Calculated properties

| Formula | System | Functional | Remark | Result |
|---|---|---|---|---|
| rutile (TiO2) | W-on-Ti substitution | HSE06 | a charge may not be stable | emission bandwidth at 300 K for hole capture by a center of charge +1 0.74 eV |
| beta-Si3N4 | Ga-on-Si substitution, total magnetization (μB): 1 for q = 0, 0 for q = -1 | DD-r2SCAN | - | ε(0/−1) − E_v 1.20 eV; E_c − ε(0/−1) 5.75 eV |